Calculated properties

compound & case & functional & remark & shortest Ti-N bond distance [Å] & distance from Ti to its farthest bonded N neighbor [Å] & length of the Ti-O bond to the adsorbed species [Å] \\
\hline
bare TiN(100) & surface Ti atom (bonded to 5 N, and to O of the adsorbate; 0.3 Å above the adsorbate-free surface's top heavy atom) beside intact adsorbed MoOCl4, coverage 0.86 per nm² & r2SCAN+rVV10 & partly dissociated, with a bond stretched by over 18%; may be in another magnetic state & 2.08 & 2.40 & 1.75 \\